PBEsol predicts that Si: silicon with 1 B and 1 P added, and 4 Si removed, structure 9123a6 has an energy relative to the initial configuration of -0.30 eV.